First-principles data

Within B2GP-PLYP-D3(BJ)//ωB97X-D3(BJ), bond scission in a free TaCl4(O2CH) molecule to form TaCl4 and O2CH (remark: not checked against measurements) is found to have an energy required to break the bond at T = 0 K of 4.52 eV.
Within B2GP-PLYP-D3(BJ)//ωB97X-D3(BJ), the gas-phase dissociation CFBr2 → CBr2 + F (remark: not checked against measurements) is found to have an energy required to break the bond at T = 0 K of 4.23 eV.
Within PBE0-D3(BJ)//ωB97X-D3(BJ), bond scission in a free Ni(C2H4)(CO)2 molecule to form Ni(CO)2 and C2H4 (remark: not checked against measurements) is found to have an energy required to break the bond at T = 0 K of 1.46 eV.
Within B2GP-PLYP-D3(BJ)//ωB97X-D3(BJ), the gas-phase dissociation SiF3(StBu) → SiF3 + StBu (remark: not checked against measurements) is found to have an energy required to break the bond at T = 0 K of 4.01 eV.
the gas-phase dissociation InMe(OMe) → InMe + OCH3 was studied in B2GP-PLYP-D3(BJ)//ωB97X-D3(BJ) (remark: not checked against measurements), where its energy required to break the bond at T = 0 K equals 1.85 eV.
Within PBE0-D3(BJ)//ωB97X-D3(BJ), the dissociation of LaCl2 into LaCl and Cl in the gas phase (remark: not checked against measurements; a ground state's spin is unsure) is found to have an energy required to break the bond at T = 0 K of 5.20 eV.
Within CCSD(T)//ωB97X-D3(BJ), the gas-phase dissociation In(dmp) → In + dmp (dmp: 3-dimethylaminopropyl) (remark: not checked against measurements) is found to have an energy required to break the bond at T = 0 K of 2.53 eV.
the gas-phase dissociation SnMe3 → SnMe2 + CH3 was studied in PBE0-D3(BJ)//ωB97X-D3(BJ) (remark: not checked against measurements), where its energy required to break the bond at T = 0 K equals 1.69 eV.
Within PBE0-D3(BJ)//ωB97X-D3(BJ), the gas-phase dissociation Cu(OH)(dmap) → Cu(OH) + dmap (dmap: 1-dimethylamino-2-propoxo) (remark: not checked against measurements) is found to have an energy required to break the bond at T = 0 K of 3.23 eV.
Within ωB97M-V//ωB97X-D3(BJ), the gas-phase dissociation c-C3F6O → C3F5O (SMILES FC(F)(F)[C]1OC1(F)F) + F (parent molecule: hexafluoropropylene oxide) (remark: not checked against measurements) is found to have an energy required to break the bond at T = 0 K of 5.09 eV.
the gas-phase dissociation MnF2 → MnF + F was studied in r2SCAN-D4//ωB97X-D3(BJ) (remark: not checked against measurements), where its energy required to break the bond at T = 0 K equals 5.54 eV.
the dissociation of SOF2 into SOF and F in the gas phase was studied in PBE0-D3(BJ)//ωB97X-D3(BJ) (remark: not checked against measurements), where its energy required to break the bond at T = 0 K equals 3.87 eV.
the gas-phase dissociation ZnEt(vinyl) → Zn(vinyl) + C2H5 was studied in CCSD(T)//ωB97X-D3(BJ) (remark: not checked against measurements), where its energy required to break the bond at T = 0 K equals 3.03 eV.
the gas-phase dissociation ZrEtCl → ZrEt + Cl was studied in ωB97M-V//ωB97X-D3(BJ) (remark: not checked against measurements; a ground state's spin is unsure), where its energy required to break the bond at T = 0 K equals 5.27 eV.
the gas-phase dissociation AlMe(OMe) → AlMe + OCH3 was studied in PBE0-D3(BJ)//ωB97X-D3(BJ) (remark: not checked against measurements), where its energy required to break the bond at T = 0 K equals 3.32 eV.
the dissociation of RuCl3(OH) into RuCl2(OH) and Cl in the gas phase was studied in ωB97M-V//ωB97X-D3(BJ) (remark: not checked against measurements; a ground state's spin is unsure), where its energy required to break the bond at T = 0 K equals 2.48 eV.
the gas-phase dissociation SnCl2(OMe) → SnCl2 + OCH3 was studied in PBE0-D3(BJ)//ωB97X-D3(BJ) (remark: not checked against measurements), where its energy required to break the bond at T = 0 K equals 1.23 eV.
Within ωB97M-V//ωB97X-D3(BJ), the gas-phase dissociation NsBu2 → CH3CH2CH(CH3)N + CH3CHCH2CH3 (parent molecule: di-sec-butylaminyl radical) (remark: not checked against measurements) is found to have an energy required to break the bond at T = 0 K of 3.17 eV.
Within PBE0-D3(BJ)//ωB97X-D3(BJ), the gas-phase dissociation HfCp2Me → HfCpMe + Cp (remark: not checked against measurements) is found to have an energy required to break the bond at T = 0 K of 4.68 eV.
Within B2GP-PLYP-D3(BJ)//ωB97X-D3(BJ), the gas-phase dissociation LaCl2(OiPr) → LaCl2 + OiPr (remark: not checked against measurements) is found to have an energy required to break the bond at T = 0 K of 5.05 eV.
the dissociation of SiBrI2 into SiI2 and Br in the gas phase was studied in B2GP-PLYP-D3(BJ)//ωB97X-D3(BJ) (remark: not checked against measurements), where its energy required to break the bond at T = 0 K equals 2.31 eV.
Within CCSD(T)//ωB97X-D3(BJ), the dissociation of NbFCl3 into NbCl3 and F in the gas phase (remark: not checked against measurements) is found to have an energy required to break the bond at T = 0 K of 5.57 eV.
Within B2GP-PLYP-D3(BJ)//ωB97X-D3(BJ), the gas-phase dissociation TiCp(OMe)2 → Ti(OMe)2 + Cp (remark: not checked against measurements) is found to have an energy required to break the bond at T = 0 K of 4.09 eV.
Within PBE0-D3(BJ)//ωB97X-D3(BJ), the gas-phase dissociation GeH2FCl → GeH2F + Cl (remark: not checked against measurements) is found to have an energy required to break the bond at T = 0 K of 4.15 eV.